Task: estimate the ωB97M-V//PBE0-D3(BJ) result for the gas-phase reaction SiH2(NEt2)2 + NH3 → SiH2(NH2)(NEt2) + HNEt2 (remark: not checked against measurements; the barrier from the reactants' complex may be much higher).
Answer: enthalpy of activation at 298 K (one step, relative to separated reactants) 112.9 kJ/mol, ΔG‡ (298 K, 1 bar), one step, relative to separated reactants 164 kJ/mol, ΔG‡ (500 K, 1 bar), one step, relative to separated reactants 198 kJ/mol and ΔG‡ (700 K, 1 bar), one step, relative to separated reactants 232 kJ/mol

Task: estimate the PBE0-D3(BJ) result for the gas-phase reaction Zr(NEtMe)4 → ZrH(NEtMe)3 + MeN=CHMe (remark: not checked against measurements; the saddle lies below the separated products).
Answer: single-step enthalpy barrier at 298 K 158.8 kJ/mol and single-step entropy of the transition state relative to the reactants at 298 K and 1 bar -16 J/(mol K)

Task: estimate the ωB97M-V//PBE0-D3(BJ) result for the gas-phase reaction TiCl3(NEt2) → TiCl3(NHEt) + C2H4 (remark: not checked against measurements).
Answer: single-step enthalpy barrier at 298 K 293.6 kJ/mol, ΔG‡ (298 K, 1 bar), one step 292 kJ/mol, ΔG‡ (500 K, 1 bar), one step 290 kJ/mol and ΔG‡ (700 K, 1 bar), one step 288 kJ/mol

Q: What does PBE0-D3(BJ) give for the gas-phase reaction Al(N(CH3)2)2(CH3) → AlH(N(CH3)2)(CH3) + CH3NCH2 (remark: the same calculation in ωB97M-V missed its lab check on main-group barriers; the saddle lies below the separated products)?
A: The single-step activation enthalpy at 298 K is 169.1 kJ/mol and the entropy change on activation at 298 K and 1 bar, one step is -2 J/(mol K).

Q: What does CCSD(T)//PBE0-D3(BJ) give for the gas-phase reaction Hf(NHMe)(OMe)3 → HfH(OMe)3 + HN=CH2 (remark: not checked against measurements; the saddle lies below the separated products)?
A: The single-step enthalpy barrier at 298 K is 180.4 kJ/mol.

Q: What does PBE0-D3(BJ) give for the gas-phase reaction SiHCl3 + H2O → SiCl3(OH) + H2 (remark: not checked against measurements; the barrier from the reactants' complex may be much higher)?
A: The enthalpy of activation at 298 K (one step, relative to separated reactants) is 130.5 kJ/mol and the S(TS) − ΣS(separated reactants) at 298 K and 1 bar, one step is -142 J/(mol K).

Task: estimate the r2SCAN-D4//ωB97X-D3(BJ) result for the gas-phase reaction Hf(CH3O)(MeCp)2(CH3) + cyclo[NHSiH2NHSiH2] → Hf(cyclo[NSiH2NHSiH2])(CH3O)(MeCp)(CH3) + MeCpH (second reactant: a molecular model of a silazane ring of two Si; surface modeled: silicon nitride; MeCpH: 1-methylcyclopentadiene) (remark: not checked against measurements; a structure keeps a stray imaginary mode).
Answer: 298 K activation enthalpy for the singlet channel measured from the separated-reactant asymptote 92.1 kJ/mol

Task: estimate the PW6B95-D3(BJ)//ωB97X-D3(BJ) result for the ligand redistribution WCl$_6$(g) + Si$_2$H$_6$(g) → WHCl$_5$(g) + SiH$_3$SiH$_2$Cl(g) (remark: not checked against measurements; part of the path wasn't followed, so the barrier may be higher).
Answer: 298 K activation enthalpy for the singlet channel measured from the separated-reactant asymptote 77.3 kJ/mol

Q: What does PBE0-D3(BJ) give for the gas-phase reaction SiI4 + H2O → SiI3(OH) + HI (remark: not checked against measurements; the barrier from the reactants' complex may be much higher)?
A: The enthalpy of activation at 298 K (one step, relative to separated reactants) is 71.6 kJ/mol and the S(TS) − ΣS(separated reactants) at 298 K and 1 bar, one step is -137 J/(mol K).

Task: estimate the ωB97M-V//PBE0-D3(BJ) result for the gas-phase reaction Ir(iPr-amd)(chd) + H2 → IrH(chd) + HiPr-amd (chd: 1,3-cyclohexadiene, iPr-amd: N,N'-diisopropylacetamidinato) (remark: not checked against measurements; the saddle lies below the separated products; oxidative addition wasn't searched).
Answer: enthalpy of activation at 298 K (one step, relative to separated reactants) 52.4 kJ/mol, ΔG‡ (298 K, 1 bar), one step, relative to separated reactants 92 kJ/mol, ΔG‡ (500 K, 1 bar), one step, relative to separated reactants 120 kJ/mol and ΔG‡ (700 K, 1 bar), one step, relative to separated reactants 148 kJ/mol

Q: What does r2SCAN-D4//PBE0-D3(BJ) give for the gas-phase reaction SiF3(NHEt) → SiHF3 + HN=CHMe (remark: not checked against measurements)?
A: The single-step enthalpy barrier at 298 K is 286.0 kJ/mol.

Q: What does PBE0-D3(BJ)//ωB97X-D3(BJ) give for the gas-phase reaction MoOCl$_4$ + HI → MoOCl$_3$I + HCl (remark: the same calculation in ωB97M-V missed its lab check on activation energies)?
A: The 298 K activation enthalpy for the singlet channel measured from the separated-reactant asymptote is 40.1 kJ/mol.

Task: estimate the r2SCAN-D4//ωB97X-D3(BJ) result for the gas-phase oxygen atom transfer (OAT) reaction of WO$_2$Cl$_2$ with CO forming WOCl$_2$ and CO$_2$ (remark: the same calculation in ωB97M-V missed its lab check on activation energies; strong spin-orbit coupling is left out).
Answer: ΔH‡(298 K) relative to separated reactants on the triplet surface 272.1 kJ/mol

Task: estimate the PBE0-D3(BJ) result for the gas-phase reaction PH2(NHtBu) → PH + tBuNH2 (remark: not checked against measurements; the products need a change of spin).
Answer: single-step enthalpy barrier at 298 K 217.8 kJ/mol and single-step entropy of the transition state relative to the reactants at 298 K and 1 bar 0 J/(mol K)

Q: What does rev-vdW-DF2//PBE0-D3(BJ) give for the gas-phase reaction Al(CH2CHCH2)Cl2 → AlHCl2 + CH2CCH2 (remark: the same calculation in ωB97M-V missed its lab check on main-group barriers; a bond opens before this saddle, over an unknown barrier)?
A: The single-step activation enthalpy at 298 K is 166.4 kJ/mol.

Task: estimate the ωB97M(2)//PBE0-D3(BJ) result for the gas-phase reaction AlH2(iPr) → AlH + C3H8 (remark: not checked against measurements).
Answer: single-step enthalpy barrier at 298 K 242.0 kJ/mol

Q: What does CCSD(T)//PBE0-D3(BJ) give for the gas-phase reaction SiH2(NEt2)2 → SiH2(NHEt)(NEt2) + C2H4 (remark: not checked against measurements)?
A: The single-step enthalpy barrier at 298 K is 284.7 kJ/mol.

Task: estimate the ωB97M-V//ωB97X-D3(BJ) result for the gas-phase reaction HfCl4 + Si(CH3)(OSiH3)3 → Hf(CH3)Cl3 + SiCl(OSiH3)3 (second reactant: a molecular model of a methyl; surface modeled: a low-k organosilicate) (remark: not checked against measurements; another of the model's groups binds in the highest saddle, which may lie too low).
Answer: 298 K activation enthalpy for the singlet channel measured from the separated-reactant asymptote 118.3 kJ/mol

Q: What does r2SCAN-D4//PBE0-D3(BJ) give for the gas-phase reaction GaMe2(iPr) → GaHMe2 + propene (remark: the same calculation in ωB97M-V missed its lab check)?
A: The single-step enthalpy barrier at 298 K is 127.5 kJ/mol.

Q: What does ωB97M-V//PBE0-D3(BJ) give for the gas-phase reaction PH2Et → PH3 + C2H4 (remark: not checked against measurements)?
A: The single-step enthalpy barrier at 298 K is 301.8 kJ/mol, the ΔG‡ (298 K, 1 bar), one step is 301 kJ/mol, the ΔG‡ (500 K, 1 bar), one step is 300 kJ/mol and the ΔG‡ (700 K, 1 bar), one step is 299 kJ/mol.

Q: What does PBE0-D3(BJ)//ωB97X-D3(BJ) give for the gas-phase oxidative addition of H$_2$ to [Ir(acac)(cod)] to give [IrH$_2$(acac)(cod)] (acac: acetylacetonate, cod: 1,5-cyclooctadiene) (remark: the same calculation in ωB97M-V missed its lab check on activation energies)?
A: The 298 K activation enthalpy for the singlet channel measured from the separated-reactant asymptote is 47.7 kJ/mol.

Q: What does ωB97M-V//PBE0-D3(BJ) give for the gas-phase reaction WHBr4 → WBr3 + HBr (remark: not checked against measurements; unsure, as CCSD(T) disagrees; spin-contaminated; the products need a change of spin)?
A: The single-step enthalpy barrier at 298 K is 167.3 kJ/mol, the ΔG‡ (298 K, 1 bar), one step is 160 kJ/mol, the ΔG‡ (500 K, 1 bar), one step is 156 kJ/mol and the ΔG‡ (700 K, 1 bar), one step is 154 kJ/mol.

Q: What does r2SCAN-D4//PBE0-D3(BJ) give for the gas-phase reaction Mo(OEt)4 → Mo(OH)(OEt)3 + C2H4 (remark: not checked against measurements)?
A: The single-step enthalpy barrier at 298 K is 234.7 kJ/mol.

Task: estimate the ωB97M-V//PBE0-D3(BJ) result for the gas-phase reaction Al(NiPr2)3 → AlH(NiPr2)2 + iPrN=CMe2 (remark: not checked against measurements).
Answer: single-step enthalpy barrier at 298 K 137.7 kJ/mol, ΔG‡ (298 K, 1 bar), one step 142 kJ/mol, ΔG‡ (500 K, 1 bar), one step 145 kJ/mol and ΔG‡ (700 K, 1 bar), one step 147 kJ/mol

Task: estimate the CCSD(T)//PBE0-D3(BJ) result for the gas-phase reaction AlH2(CH3) → AlH + CH4 (remark: the same calculation in ωB97M-V missed its lab check on main-group barriers).
Answer: single-step activation enthalpy at 298 K 304.4 kJ/mol

Task: estimate the PW6B95-D3(BJ)//ωB97X-D3(BJ) result for the gas-phase reaction MoCl5 + SiH(NH2)3 → MoHCl4 + SiCl(NH2)3 (second reactant: a molecular model of a hydride on nitride; surface modeled: silicon nitride) (remark: not checked against measurements).
Answer: H(TS) − H(separated reactants) at 298 K on the doublet (S = 1/2) surface -14.7 kJ/mol

Q: What does r2SCAN-D4//ωB97X-D3(BJ) give for the ligand-exchange channel of the gas-phase Rh(CH$_2$CHCH$_2$)(CO)$_2$ + SiH$_3$N(CH$_3$)$_2$ reaction leading to Rh(N(CH$_3$)$_2$)(CO)$_2$ + SiH$_3$CH$_2$CHCH$_2$ (remark: not checked against measurements; the saddle lies below the separated products)?
A: The 298 K activation enthalpy for the singlet channel measured from the separated-reactant asymptote is 106.0 kJ/mol.

Q: What does r2SCAN-D4//ωB97M-V give for the gas-phase reaction VBr4 + NH3 → VBr3(NH2) + HBr (remark: not checked against measurements; the barrier from the reactants' complex may be much higher)?
A: The enthalpy of activation at 298 K (one step, relative to separated reactants) is 49.8 kJ/mol.

Q: What does r2SCAN-D4//PBE0-D3(BJ) give for the gas-phase reaction Ti(C5Me5)H(OMe)2 → Ti(C5Me5)(OMe) + MeOH (remark: not checked against measurements; the saddle lies below the separated products; the program warned about an electronic state; the products need a change of spin)?
A: The single-step enthalpy barrier at 298 K is 230.6 kJ/mol.

Task: estimate the r2SCAN-D4//ωB97X-D3(BJ) result for the gas-phase reaction WCl$_6$ + HCOOH → W(HCOO)Cl$_5$ + HCl (remark: the same calculation in ωB97M-V missed its lab check on activation energies; part of the path wasn't followed, so the barrier may be higher).
Answer: 298 K activation enthalpy for the singlet channel measured from the separated-reactant asymptote 87.5 kJ/mol

Task: estimate the rev-vdW-DF2//PBE0-D3(BJ) result for the gas-phase reaction Pt(CH3)2(CO)2 → Pt(CO)2 + C2H6 (remark: the same calculation in ωB97M-V missed its lab check on main-group barriers).
Answer: single-step activation enthalpy at 298 K 170.2 kJ/mol

Q: What does ωB97M(2)//PBE0-D3(BJ) give for the gas-phase reaction ZnMe(NiPr2) → ZnMe(NHiPr) + propene (remark: not checked against measurements)?
A: The single-step enthalpy barrier at 298 K is 260.8 kJ/mol.